Q: What does DD-RSH-CAM give for Ni on Hf's site in 1T-HfS2 [P-3m1]?
A: The distance from the Ni atom to its nearest neighbour, S (charge 0) is 2.41 Å, the displacement of the Ni atom from the lattice site (charge 0) is 0.17 Å, the distance from the Ni atom to its nearest neighbour, S (charge -1) is 2.43 Å, the displacement of the Ni atom from the lattice site (charge -1) is 0.00 Å, the distance from the Ni atom to its nearest neighbour, S (charge -2) is 2.53 Å and the displacement of the Ni atom from the lattice site (charge -2) is 0.00 Å.